{"formula": "Co", "sg": "#194", "case": "cleavage through a sheet of Au on Co sites in the (0001) plane, Au areal density 4.78 nm⁻², i.e. 1 per 4 in-plane primitive cells, uncharged cell, interlayer spacing 1.98 Å at the cut", "xc": "r2SCAN+rVV10 on rescaled PBEsol geometries", "remark": "not checked against measurements", "rigid ΔW_sep per Au atom (doped minus pure crystal) [eV]": -0.88, "ideal cleavage strength (rigid separation, estimated at the opening where the PBEsol stress peaks) [GPa]": 31.6, "peak traction change Δσ_max/σ_max,0 relative to the pure crystal (estimated at the PBEsol peak opening) [%]": -14.3}